- tetragonal Al₃YN₄ (space group I4̄2m, #121): r²SCAN ΔH_f -1.48 eV atom⁻¹